Simulation summary

| formula | system | method | remark | result |
|---|---|---|---|---|
| amorphous InGaZnO4 of low density (5.53 g/cm³) | O atom (neighbours Zn at 1.87 Å (which has 3 O), Zn at 1.90 Å (4 O), In at 2.07 Å (4 O)), defect-free, quenched sample 8, 1 eV broadening, energy scale calibrated to ZnO's measured peak | r2SCAN with half a core hole | such values missed their lab check; a learned potential made the glass | O K-edge absorption onset at a cross section of 0.25 Mb 531.14 eV; center of mass of the O K-edge XAS spectrum between 528 and 548 eV 538.84 eV; O K-edge NEXAFS peak position (1st of 3) 536.2 eV; E$_{peak}$ (O K-edge XAS, 2nd of 3 peaks) 540.0 eV; O K-edge absorption peak energy (3rd of 3 peaks) 546.6 eV |
| In-Zn-O in the amorphous phase (In:Zn at. ratio 2:1) | O atom (neighbours Zn at 1.89 Å (which has 4 O), In at 2.16 Å (6 O), In at 2.21 Å (6 O)), defect-free, quenched sample 6, 1 eV broadening, energy scale calibrated to ZnO's measured peak | LAK with a full core hole on r2SCAN geometries | such values missed their lab check; a learned potential made the glass | O K-edge absorption onset at a cross section of 0.25 Mb 530.92 eV; center of mass of the O K-edge XAS spectrum between 528 and 548 eV 538.37 eV; O K-edge NEXAFS peak position (1st of 3) 532.8 eV; E$_{peak}$ (O K-edge XAS, 2nd of 3 peaks) 537.3 eV; O K-edge absorption peak energy (3rd of 3 peaks) 541.6 eV |
| a-InGaZnO (In:Ga:Zn = 5:1:3) | O atom (neighbours Zn at 1.92 Å (which has 4 O), Zn at 1.97 Å (4 O), Zn at 2.00 Å (4 O), In at 2.32 Å (6 O)), defect-free, quenched sample 5, 1 eV broadening, energy scale calibrated to ZnO's measured peak | r2SCAN with half a core hole | such values missed their lab check; a learned potential made the glass | O K-edge absorption onset at a cross section of 0.25 Mb 531.94 eV; center of mass of the O K-edge XAS spectrum between 528 and 548 eV 538.79 eV; O K-edge NEXAFS peak position (1st of 4) 534.8 eV; E$_{peak}$ (O K-edge XAS, 2nd of 4 peaks) 536.6 eV; O K-edge absorption peak energy (3rd of 4 peaks) 540.0 eV; E$_{peak}$ (O K-edge XAS, peak 4 of 4) 542.7 eV |
| Ga-Zn-O in the amorphous phase (Ga:Zn at. ratio 5:1) | mean spectrum of 8 random O atoms, defect-free, quenched sample 8, 1 eV broadening, energy scale calibrated to ZnO's measured peak | r2SCAN with half a core hole | such values missed their lab check; a learned potential made the glass | O K-edge absorption onset at a cross section of 0.25 Mb 532.86 eV; center of mass of the O K-edge XAS spectrum between 528 and 548 eV 539.29 eV; energy position E$_{max}$ of the only O K-edge XAS maximum 535.8 eV |